First-principles data

Q: What does r2SCAN give for BeCu2Mn in Fm-3m, cubic?
A: The ΔH_f is 0.00 eV/atom.

Task: estimate the vdW-DF3-opt2 result for CdCl2-type CdBr2.
Answer: magnetization M 0.00 μ_B/atom

Task: estimate the r2SCAN result for CdGeO3 in C2/c.
Answer: bulk modulus 108 GPa

Q: What does r2SCAN give for PdTlLiF6 in R-3, rhombohedral?
A: The cell volume per atom is 14.0 Å³/atom.

Q: What does r²SCAN+rVV10 give for Mg2In2Se5 in C2?
A: The cell volume per atom is 27.8 Å³/atom.

Q: What does r2SCAN give for NiScSi2 in Cmcm, orthorhombic?
A: The shear modulus is 64 GPa and the elastic modulus is 168 GPa.

Q: What does vdW-DF3-opt2 give for LiCu2AlP2 in Ibam?
A: The magnetization M is 0.00 μ_B/atom.

Q: What does r2SCAN give for CaLiN in Pnma, orthorhombic?
A: The bulk modulus is 75 GPa.

Q: What does r2SCAN give for Mn3C in I-42m?
A: The magnetization M is 0.00 μ_B/atom.

Task: estimate the r2SCAN result for NiHgF6 in R-3m, rhombohedral.
Answer: mass density 6.72 g cm⁻³, signed distance to the hull of all other phases (positive above) 43 meV atom⁻¹ and crystal binding energy relative to isolated atoms 2.95 eV/atom

Q: What does r2SCAN give for CsSrCl3 in Pnma?
A: The cell volume per atom is 35.6 Å³/atom.

Task: estimate the r2SCAN result for LuRbS2 in P6_3/mmc, hexagonal.
Answer: shear modulus 31 GPa and elastic modulus 77 GPa

Task: estimate the PBE result for CrI2 in Pmmn, orthorhombic.
Answer: magnetization M 0.00 μ_B/atom

Q: What does r²SCAN+rVV10 give for GeAs2 in Pbam, orthorhombic?
A: The mass density is 5.13 g cm⁻³, the signed distance to the hull of all other phases (positive above) is -22 meV atom⁻¹ and the crystal binding energy relative to isolated atoms is 3.45 eV/atom.

Task: estimate the r2SCAN result for SrRu3Ga2 in P6/mmm.
Answer: calculated band gap 0.00 eV

Task: estimate the r2SCAN result for perovskite MgKF3 in Pm-3m, cubic.
Answer: mass density 3.17 g cm⁻³, signed distance to the hull of all other phases (positive above) -32 meV atom⁻¹ and crystal binding energy relative to isolated atoms 4.62 eV/atom
Experiment gives it a density of 3.2 g/cm³.

Task: estimate the HSE06 result for PdK2Br5 in P4/m, tetragonal.
Answer: calculated minimum direct energy gap 1.14 eV

Task: estimate the PBEsol result for Zr8H9 in R32, rhombohedral.
Answer: ΔH_f -0.47 eV/atom

Q: What does r²SCAN+rVV10 give for Tl4CsF5 in I4, tetragonal?
A: The ΔH_f is -2.05 eV/atom.

Q: What does PBE give for orthorhombic perovskite LuNdO3 (remark: 4f moments left out)?
A: The magnetization M is 0.00 μ_B/atom.

Q: What does PBE give for NaCl-type ScO?
A: The bulk modulus is 176 GPa.

Task: estimate the r2SCAN result for Co5Ta4Si3 in C2/m, monoclinic.
Answer: mass density 12.09 g cm⁻³, signed distance to the hull of all other phases (positive above) 54 meV atom⁻¹, crystal binding energy relative to isolated atoms 6.28 eV/atom and density of states at the Fermi level 0.74 per eV per atom

Task: estimate the r2SCAN result for AuCsF4 in Immm, orthorhombic.
Answer: calculated minimum direct energy gap 3.12 eV

Q: What does evGW0 from PBE give for AgSrP in P6_3/mmc, hexagonal?
A: The smallest direct gap from eigenvalue self-consistent GW0 is 0.73 eV.

Task: estimate the r²SCAN+rVV10 result for NaPbBrF2 in Cmcm.
Answer: calculated band gap 4.19 eV

Q: What does r²SCANh give for MgBe2H6 in Cm?
A: The ΔH_f is -0.07 eV/atom.

Q: What does r2SCAN give for BeIrTa in Pnma, orthorhombic?
A: The mass density is 15.87 g cm⁻³, the signed distance to the hull of all other phases (positive above) is 44 meV atom⁻¹, the crystal binding energy relative to isolated atoms is 6.92 eV/atom and the density of states at the Fermi level is 0.45 per eV per atom.

Q: What does r2SCAN give for ZrP2S6 in R3, rhombohedral?
A: The cell volume per atom is 25.2 Å³/atom.

Task: estimate the r²SCAN+D4 result for P4OS4 in P2_1, monoclinic.
Answer: mass density 2.25 g cm⁻³ and signed distance to the hull of all other phases (positive above) 56 meV atom⁻¹

Q: What does r2SCAN give for Pa2O5 in R-3m, rhombohedral?
A: The cell volume per atom is 13.6 Å³/atom.

Task: estimate the r²SCAN+rVV10 result for BiAgOSe in P4/nmm, tetragonal.
Answer: cell volume per atom 18.7 Å³/atom

Q: What does r2SCAN give for MnZrGe in Pnma, orthorhombic?
A: The mass density is 7.10 g cm⁻³, the signed distance to the hull of all other phases (positive above) is 6 meV atom⁻¹, the crystal binding energy relative to isolated atoms is 4.97 eV/atom and the density of states at the Fermi level is 0.26 per eV per atom.